DFT results

AlInY [P-6m2] was studied in r²SCAN, where its optical absorption per unit volume of a small spherical particle in water between 400 and 700 nm equals 12 μm²/μm³ and its optical absorption per unit volume of a small spherical particle in water between 700 and 1350 nm equals 4.8 μm²/μm³.
Y3Zn11 [Immm] was studied in r²SCAN, where its optical absorption per unit volume of a small spherical particle in water between 400 and 700 nm equals 16 μm²/μm³ and its optical absorption per unit volume of a small spherical particle in water between 700 and 1350 nm equals 4.5 μm²/μm³.
Within r²SCAN, Y2Sc2CBi2 [I4/mmm] is found to have an optical absorption per unit volume of a small spherical particle in water between 400 and 700 nm of 12 μm²/μm³ and an optical absorption per unit volume of a small spherical particle in water between 700 and 1350 nm of 8.6 μm²/μm³.
BaPt4Sn12 [Im-3] was studied in r²SCAN, where its optical absorption per unit volume of a small spherical particle in water between 400 and 700 nm equals 14 μm²/μm³ and its optical absorption per unit volume of a small spherical particle in water between 700 and 1350 nm equals 5.6 μm²/μm³.
Within r²SCAN, CsCl-type AuEr is found to have an optical absorption per unit volume of a small spherical particle in water between 400 and 700 nm of 32 μm²/μm³ and an optical absorption per unit volume of a small spherical particle in water between 700 and 1350 nm of 4.1 μm²/μm³.
Within r²SCAN, CoFe6Ge [P4/mmm] is found to have an optical absorption per unit volume of a small spherical particle in water between 400 and 700 nm of 16 μm²/μm³ and an optical absorption per unit volume of a small spherical particle in water between 700 and 1350 nm of 4.9 μm²/μm³.
Within r²SCAN+rVV10, BiPSn [C2/m] is found to have an optical absorption per unit volume of a small spherical particle in water between 400 and 700 nm of 14 μm²/μm³ and an optical absorption per unit volume of a small spherical particle in water between 700 and 1350 nm of 3.3 μm²/μm³.
Zr3NiGe3 [C2/m] was studied in r²SCAN, where its optical absorption per unit volume of a small spherical particle in water between 400 and 700 nm equals 13 μm²/μm³ and its optical absorption per unit volume of a small spherical particle in water between 700 and 1350 nm equals 5.1 μm²/μm³.